the reaction MoH2(EtCp)2* → MoH2(cyclo[C(CHCH3)CHCHCHCH])(EtCp)* + H* on Mo(110) precovered with 1.7 (EtCp) per nm², 1.75 nm² cell by harmonic transition-state theory on rev-vdW-DF2 (remark: this method missed its lab check on clean surfaces' barriers; may be too fast, as any rise to the separated fragments isn't counted) -> log10 of the reactive sticking coefficient at 300 °C, neglecting site blocking by the layer 0.0
the reaction Ru(chd)(CO)3* → Ru(chd)(CO)2* + CO* on Ru(10-15) precovered with 11.8 H per nm², 1.69 nm² cell, chd: 1,3-cyclohexadiene by harmonic transition-state theory on RPBE//rev-vdW-DF2 (remark: no saddle, as the path falls straight to the products; may be too fast, as any rise to the separated fragments isn't counted) -> log10 of the reactive sticking coefficient at 300 °C, neglecting site blocking by the layer -14.0
reaction Ir(cod)(Cp)* → Ir(cyclo[CCHCHCHCH])(cod)* + H* on Ir(211) precovered with 1.6 (Cp) per nm², 1.82 nm² cell, cod: 1,5-cyclooctadiene by harmonic transition-state theory on RPBE//rev-vdW-DF2 (remark: the barrier may be far too high, as the path may not begin at the reactant's lowest pose; any barrier to entering the layer is left out; may be too fast, as any rise to the separated fragments isn't counted) -> log10 of the reactive sticking coefficient at 300 °C, neglecting site blocking by the layer -15.3
reaction Rh(Me-amd)(CO)2* → Rh(Me-amd)(CO)* + CO* on Rh(111) precovered with 10.2 O per nm², 1.57 nm² cell, Me-amd: N,N'-dimethylacetamidinate by harmonic transition-state theory on RPBE//rev-vdW-DF2 (remark: may be too fast, as any rise to the separated fragments isn't counted) -> log10 of the reactive sticking coefficient at 300 °C, neglecting site blocking by the layer -18.3